PET-MAD-S 1.6 (machine-learned potential) gives PdPt₃Ag₄ [C222] an isotropic shear modulus μ (Hill approximation) of 39.26 GPa, a Young's modulus E in the Hill approximation of 108.1 GPa, a highest Γ-point phonon frequency of the simulation cell of 190.4 cm^-1, an energy of mixing ΔE_mix (reference states: PdAg and PtAg, both in space group I41/amd) of -5.772 meV/atom, a Poisson's ratio νH in the Hill approximation of 0.377 and a longitudinal wave velocity of the polycrystalline aggregate of 3.715 km/s.